Calculations on IrCu6 in R-3m with r2SCAN yield a ΔHf of 0.09 eV atom⁻¹.
Calculations on rhombohedral Al₇Sb₅As₂ in R3m with r2SCAN yield an a-axis length of 4.272 Å, a cell length c of 73.31 Å, a mass per unit volume of 4.073 g cm⁻³, a mean nearest-neighbor separation of 2.586 Å, a minimum first-shell distance around Sb of 2.640 Å and a longest center-to-vertex distance in the Sb coordination polyhedron of 2.671 Å.
With r2SCAN, we obtain for trigonal magnesium hafnium nitride (MgHfN₂) in P3m1 a Hill shear modulus of 75.95 GPa, a Hill Young's modulus EH of 200.2 GPa, an elastic constant C11 of 357.3 GPa, an elastic constant C12 of 130.9 GPa and an elastic constant C13 of 74.54 GPa.
With PBEsol, we obtain for rhombohedral tin bismuth arsenide (Sn₆BiAs) in R3m a ΔHf of 0.00 eV atom⁻¹.
With PBEsol, we obtain for Nb3WO6 in R3 a cell volume per atom of 11.1 Å³ per atom.
Calculations on hexagonal rubidium zirconium bromide (RbZrBr₃) in P6₃/mmc with r2SCAN yield an electronic DOS in a window of about ±0.2 eV centered on the Fermi energy of 0.492 states/eV per atom.
Calculations on RbAgF6 in R-3m with PBEsol yield a cell volume per atom of 16.3 Å³ per atom.
Calculations on monoclinic sodium yttrium scandium telluride (Na₂YScTe₄) in P2/m with MACE-MPA-0 (machine-learned potential) yield a cell volume per atom of 30.9 Å³ per atom.
With PBEsol, we obtain for trigonal AlIn₃P₃As in P3m1 (-2.25% biaxial strain in the (0001) plane) a conduction-band effective mass of 0.07 m_0.
With N12, we obtain for triclinic intermetallic Pt₃AgAu in P1 (remark: doubtful: it includes the strain energy of another functional's geometry) a configurational energy (Cm ordering taken as zero) of -0.421 meV/atom.
Calculations on hexaiodobenzene (C₆I₆) with BEEF-vdW yield a conduction-band effective mass of 0.69 m_0.
Calculations on Li2CN2 in I4/mmm (+0.5% biaxial strain in the (001) plane) with r2SCAN yield a hole effective mass (harmonic mean over directions) of 1.157 m_0, an elastic strain energy of 0.177 meV/atom and a direction-averaged in-plane stress σip (positive for tension) of 0.378 GPa.
Calculations on AuLi2 in I41/amd with HSE06 yield a calculated energy gap of 0.00 eV.
With LDA, we obtain for tetragonal intermetallic NiCo₂Al₃ in I4/mmm a calculated energy gap of 0.00 eV.
Calculations on monoclinic GaBAl₃O₈ in Cm with MACE-MPA-0 (machine-learned potential) yield a cell volume per atom of 10.0 Å³ per atom.
Calculations on tetragonal intermetallic MgTiRh₄Zn₂ in P4/mmm with PET-OMAD-S (machine-learned potential) yield a ΔHf of -0.62 eV atom⁻¹.